intermetallic HfTaMo [I4mm] / isotropic Eliashberg theory in PBEsol / isotropic Eliashberg T_c: 6.8 K
KAlMo2O8 [P-3m1] / r2SCAN / density: 3.42 g/cm3 / E_hull (compound itself excluded from the hull): -15 meV per atom / atomization energy per atom: 5.64 eV per atom; vs measured: density = 3.42 g/cm³ (directly measured density)
tantalum niobium nitride (TaNb2N5) [Cmc21] / r2SCAN / net magnetization: 0.00 μ_B/atom
InI2F [P63/mmc] / r2SCAN+rVV10 / net magnetization: 0.00 μ_B/atom